ordered Ta0.5Nb0.5MnNi2 (P4/mmm, no. 123) | r2SCAN | net moment 0.71 μB per atom